Calculated properties

Calculations on Mn5Na4O12 (space group C2/c, no. 15) with r2SCAN yield a net magnetization of 0.71 μ_B/atom. Calculations on Mn2LaRaO6 (space group P4/mmm, no. 123) with r2SCAN+U yield a net magnetization of 0.70 μ_B/atom. Calculations on ZnLa2O4 (space group Cmce, no. 64) with HSEsol yield a net magnetization of 0.00 μ_B/atom. Calculations on MnLiCs2O4 (space group Cmc2_1, no. 36) with r2SCAN+U (remark: the magnetic order is undecided) yield a net magnetization of 0.00 μ_B/atom. Calculations on CdMgSe2 (space group P-4m2, no. 115) with HSE06 yield a net magnetization of 0.00 μ_B/atom. Calculations on P2Se3 (space group P21/c) with r2SCAN+rVV10 yield a net magnetization of 0.00 μ_B/atom. With r2SCAN, we obtain for Gd2Fe17C3 (space group R-3m) a net magnetization of 1.26 μ_B/atom. Calculations on ZnMg2O3 (space group P-3m1, no. 164) with r2SCAN+rVV10 yield a net magnetization of 0.00 μ_B/atom. With rev-vdW-DF2, we obtain for Dy2C3N6 (space group C2/m, no. 12) (remark: 4f moments left out) a net magnetization of 0.00 μ_B/atom. Calculations on AlY2 (space group Pnma, no. 62) with r2SCAN yield a net magnetization of 0.00 μ_B/atom. Experimentally, Fe1.5Ge (alloy, Ni2In type, P63/mmc) has a saturation moment per atom of 0.84 μB. Calculations on Fe3Ge2 (space group P-6m2) with r2SCAN yield a net magnetization of 1.40 μ_B/atom. Calculations on Cd4HgSe5 (space group R3m, no. 160) with r2SCAN+rVV10 yield a net magnetization of 0.00 μ_B/atom. With r2SCAN, we obtain for AlRh4Sc3 (space group R-3m, no. 166) a net magnetization of 0.00 μ_B/atom. With r2SCAN+rVV10, we obtain for ZnHg3Te4 (space group I-42m, no. 121) a net magnetization of 0.00 μ_B/atom. With r2SCAN+rVV10, we obtain for ZnMoO4 (space group P2/c) a net magnetization of 0.00 μ_B/atom. With r2SCAN+rVV10, we obtain for NaLiGeF6 (space group P312) a net magnetization of 0.00 μ_B/atom.